Calculated properties

Mn3Sn(0001) surface [P63/mmc, #194] (4.2 Å slab) was studied in DFT (LDA), where its magnetic moment equals 1.75 μB/atom.

Within DFT-PBEsol, the (001) surface of alpha-Sr2VO4 [I4/mmm] (6.3 Å film) (remark: doubtful: differences from other cells or methods may come from unequal k-meshes, smearings or other settings) is found to have a magnetic moment of 0.10 μB/atom.

Co3Ge2(10-11) surface [R-3m, #166] (4.2 Å slab) was studied in DFT-r2SCAN, where its magnetic moment equals 0.93 μB/atom.

A (110) film of CaLaZnIn (about 8 Å thick, with Eu for the outermost Ca) was studied in DFT-r2SCAN, where its magnetic moment equals 1.22 μB/atom.

Within DFT-HSE06, wolframite-type nickel tungsten oxide(110) surface (7.1 Å slab) (remark: not the ground state) is found to have a magnetic moment of 0.33 μB/atom.

Co3Si [Cmcm, #63] was studied in HISS (remark: doubtful: the cells may be in different spin or electronic states, so their differences needn't come from the stated change), where its magnetic moment equals 1.15 μB/atom.

Mn2Ga5(100) surface [P4/mbm, #127] (4.3 Å slab) was studied in r²SCAN+rVV10, where its magnetic moment equals 1.07 μB/atom.

Within DFT-HSE06, Mn2Pd3Ag4Au2 [C2/m, #12] is found to have a magnetic moment of 0.84 μB/atom.